Ru4B5 (#194) by DFT (r2SCAN) -> formation energy -0.36 eV/atom
Zn2HfGeO6 (C2/m) by hybrid DFT (HSE06) -> formation energy -2.23 eV/atom
Rb2PaNbS6 (#225) by HSEsol -> volume 25.2 Å³/atom
Cr6Co3NiSi2C2 (Pmm2) by DFT (r2SCAN) -> calculated band gap 0.00 eV